## C13H10INO4 [P-1, #2]
r²SCAN+rVV10 results
calculated direct gap E_g,dir with spin-orbit coupling included: 2.36 eV